[MgBr(H2O)5]+ in water, octahedral, S = 0 | B3LYP-D4/C-PCM with 12 explicit outer waters | mean bond length from Mg to Br: 2.807 Å | mean bond length from Mg to water: 2.100 Å | number of hydrogen bonds donated to the outer waters: 10 | number of hydrogen bonds accepted from the outer waters: 7